| crystal | symmetry | case | method | result |
|---|---|---|---|---|
| BaB2HfO6 | R-3, #148 | under uniaxial strain of +2% in the [11-20] direction, other dimensions fixed | MACE-MPA-0+D3(BJ) (machine-learned potential) | lowest optical phonon at the zone centre (negative if imaginary) 68.07 cm⁻¹ |
| MgZrAg | P63/mmc | - | PET-MAD-S 1.6 (machine-learned potential) | lowest optical phonon at the zone centre (negative if imaginary) 71.99 cm⁻¹ |
| silicon tetrafluoride | I-43m, #217 | - | rev-vdW-DF2 | lowest optical phonon at the zone centre (negative if imaginary) 106.1 cm⁻¹ |
| Mg4Al3GaAs4O4 | P1, #1 | - | r²SCAN | lowest optical phonon at the zone centre (negative if imaginary) 79.86 cm⁻¹; mean electronic relative permittivity 6.582; long-wavelength refractive index (mean over directions) 2.566 |
| TaV2 Laves phase | Fd-3m, #227 | -3% [110] uniaxial strain | PET-OMat-S (machine-learned potential) | lowest optical phonon at the zone centre (negative if imaginary) 145.1 cm⁻¹ |
| MgCd3Zn2Se6 | P3m1 | +2.4% biaxial strain in the (11-20) plane, other dimensions held | r²SCAN | lowest optical phonon at the zone centre (negative if imaginary) 24.72 cm⁻¹ |
| Ca2Pd3Si | R-3m, #166 | - | PET-OMat-S (machine-learned potential) | lowest optical phonon at the zone centre (negative if imaginary) 81.89 cm⁻¹ |
| Nb6Cr | C2/m, #12 | +0.5% [100] uniaxial strain | PBEsol | lowest optical phonon at the zone centre (negative if imaginary) 96.22 cm⁻¹ |
| Sc3AlPb | Pm-3m, #221 | - | LDA | lowest optical phonon at the zone centre (negative if imaginary) 17.05 cm⁻¹ |
| ilmenite-type ZnTiO3 | R-3 | +2.25% uniaxial strain along [0001] | PBEsol | lowest optical phonon at the zone centre (negative if imaginary) 128.7 cm⁻¹; mean electronic relative permittivity 5.862; long-wavelength refractive index (mean over directions) 2.421; birefringence (extraordinary less ordinary index) -0.212 |
| Ni6In5Sn | R32, #155 | shear strain of +1.5% between the [0001] and [1-100] directions | r²SCAN | lowest optical phonon at the zone centre (negative if imaginary) 65.54 cm⁻¹ |
| RaSr2Se3 | P-3m1, #164 | - | r2SCAN+D3(BJ)-ATM | lowest optical phonon at the zone centre (negative if imaginary) 59.72 cm⁻¹; mean electronic relative permittivity 4.741; long-wavelength refractive index (mean over directions) 2.177; birefringence (extraordinary less ordinary index) 0.014 |
| CoNi2Ga3 | P4/mmm | at 6 GPa | HSE06 | lowest optical phonon at the zone centre (negative if imaginary) 113.8 cm⁻¹ |
| PbMnBr2I2 | C2/m, #12 | - | HSE06+D3(BJ) | lowest optical phonon at the zone centre (negative if imaginary) 39.74 cm⁻¹ |
| Rb4SiCN4 | C2/m, #12 | - | PET-MAD-S 1.6 (machine-learned potential) | lowest optical phonon at the zone centre (negative if imaginary) 49.71 cm⁻¹ |
| Sn3GeS2Se6 | P3m1, #156 | +2.4% [1-100] uniaxial strain | optB88-vdW | lowest optical phonon at the zone centre (negative if imaginary) 15.49 cm⁻¹ |
| PoSe2 | C2/m, #12 | - | r2SCAN+D3(BJ) | lowest optical phonon at the zone centre (negative if imaginary) 22.00 cm⁻¹ |
| Cd3Zn2STe4 | Cm, #8 | (010) in-plane biaxial strain of -1.2% | PBEsol | lowest optical phonon at the zone centre (negative if imaginary) 30.71 cm⁻¹ |
| PdCu4Sb | F-43m, #216 | shear strain of +3.38% between the [001] and [110] directions | HSE06 | lowest optical phonon at the zone centre (negative if imaginary) 15.83 cm⁻¹ |
| KCd2BO3BrCl | R3, #146 | - | Hartree-Fock | lowest optical phonon at the zone centre (negative if imaginary) 30.09 cm⁻¹ |
| CaZrIr2 | P4/mmm, #123 | (001)-plane biaxial strain: -4.5%, cell clamped out of plane | r²SCAN | lowest optical phonon at the zone centre (negative if imaginary) 96.98 cm⁻¹ |
| BaMgAsBr | P4/nmm, #129 | (110) in-plane biaxial strain of +2% | PBEsol | lowest optical phonon at the zone centre (negative if imaginary) 35.01 cm⁻¹; mean electronic relative permittivity 7.268; long-wavelength refractive index (mean over directions) 2.696 |
| Mg2Pd2Zn | Immm | - | PBEsol | lowest optical phonon at the zone centre (negative if imaginary) 66.57 cm⁻¹ |
| HfSn3O8 | P-4m2, #115 | under uniaxial strain of -1.5% in the [001] direction, other dimensions fixed | PBEsol | lowest optical phonon at the zone centre (negative if imaginary) 40.93 cm⁻¹; mean electronic relative permittivity 4.152; long-wavelength refractive index (mean over directions) 2.038; birefringence (extraordinary less ordinary index) 0.018 |
| Ti3S3Se2Te | R3, #146 | +3.6% [0001] uniaxial strain | LDA | lowest optical phonon at the zone centre (negative if imaginary) 106.5 cm⁻¹ |
| SnSSe | P2_1/m, #11 | - | rev-vdW-DF2 | lowest optical phonon at the zone centre (negative if imaginary) 61.04 cm⁻¹ |
| Au2PdCuIn2 | P-4m2, #115 | - | PBEsol | lowest optical phonon at the zone centre (negative if imaginary) 60.02 cm⁻¹ |
| SrLaCuGa | F-43m | - | HSE06 | lowest optical phonon at the zone centre (negative if imaginary) 66.26 cm⁻¹ |
| Cd2Mg3ZnS6 | P1, #1 | - | PBEsol | lowest optical phonon at the zone centre (negative if imaginary) 53.13 cm⁻¹; mean electronic relative permittivity 5.053; long-wavelength refractive index (mean over directions) 2.248 |
| Ti2CuAl5 | Cmmm, #65 | - | PBEsol | lowest optical phonon at the zone centre (negative if imaginary) 139.1 cm⁻¹; electron-phonon coupling constant λ 0.163; electrons' mean free path at 300 K 17.00 nm |
| BaCaOSe | P6_3mc, #186 | - | PBEsol | lowest optical phonon at the zone centre (negative if imaginary) 49.26 cm⁻¹; mean electronic relative permittivity 4.304; long-wavelength refractive index (mean over directions) 2.075; birefringence (extraordinary less ordinary index) -0.017 |
| TiNb2Si2C5 | P3m1, #156 | using the ZrNb2Si2C5 cell parameters | PBEsol | lowest optical phonon at the zone centre (negative if imaginary) 56.81 cm⁻¹ |